We ran r2SCAN+rVV10//rev-vdW-DF2 on CH$_3$OH(ad) → CH$_2$OH(ad) + H(ad) on EtCp/Ru(0001) (EtCp precoverage 1.9 × 10¹⁴ cm⁻²) (slab area 1.59 × 10⁻¹⁴ cm² per cell) (remark: the same calculation in rev-vdW-DF2 missed its lab check on clean surfaces' barriers) and found that its E$_{TS}$ − E$_{IS}$, with the adsorbed reactant as initial state is 0.67 eV and its reverse reaction barrier with respect to separately adsorbed products is 1.16 eV.